Calculated properties

## the reaction W((CH3)3CN)2(N(CH3)2)2(g) + 12 HCHO(g) → W(s) + 6 C2H2(g) + 12 CO(g) + 21 H2(g) + 2 N2(g)
r2SCAN+rVV10//rev-vdW-DF2 results
remark: this method missed its lab check, putting depositions too far uphill
electronic reaction energy ΔE_r: 27.36 eV
free energy change of the reaction at 200 °C, 1 bar of each gas: 4.88 eV
free energy change of the reaction at 300 °C, 1 bar of each gas: 1.16 eV
free energy change of the reaction at 400 °C, 1 bar of each gas: -2.61 eV

## amorphous multicomponent oxide with In, Ga and Zn cations in a mole ratio of 3:1:2, O atom (bonded to 3 In and 1 Zn; 3.63 Å from the defect) at interstitial H (charge +1; as a hydroxyl; nearest metals Zn at 2.5 Å, In at 2.5 Å, In at 2.8 Å, In at 2.9 Å and Ga at 2.9 Å)
r²SCAN results
remark: not checked against measurements; a learned potential made the glass; without the cell's charged background, about 0.2 eV higher per unit of positive charge; with the core hole its sign may differ
initial-state O 1s core-level binding energy shift relative to the O average in the defect-free film: 0.20 eV
O 1s BE shift (initial state only, same atom, defective minus pristine): 0.34 eV

## Si3N4 (amorphous, surface NH2: 4.3 nm⁻², surface NH: 4.3 nm⁻²), etch step (*N)SiF3 + HF(g) + HF(g) → *NH + HF(g) + SiF4(g) (HF breaking the last Si-N back bond, with a second HF as the proton's relay; once the site has reacted with 2 HF), Si site with initial Si-F bond lengths of 1.57, 1.58 and 1.59 Å and Si-N of 1.68 Å, cleavage of the 1.68 Å bond, 1.16 nm² surface cell
RPBE//r2SCAN+rVV10 results
remark: r2SCAN+rVV10 missed its lab check on barriers; a barrierless path may exist; a higher saddle may lie on the way; its edge-sharing tetrahedra may be unusually reactive; one patch of a glass that a learned potential made; one site of one small amorphous model; the reference surface relaxed to a lower form; the saddle covers only a later part of the step; the surface is metastable, as it has a lower form
ΔE‡ measured from the separated reactants: 0.03 eV

## InGaZnO4 quenched into the amorphous state at 270 K ps⁻¹, 12 non-hydroxyl O atoms (those within 4 Å of the defect) at interstitial H (charge +1; as a hydroxyl; nearest metals Zn at 2.3 Å, Zn at 2.5 Å, Ga at 2.7 Å, Ga at 3.0 Å and In at 3.0 Å)
r²SCAN results
remark: not checked against measurements; a learned potential made the glass; without the cell's charged background, about 0.2 eV higher per unit of positive charge
average initial-state O 1s BE shift vs. the same atoms in the defect-free cell: 0.16 eV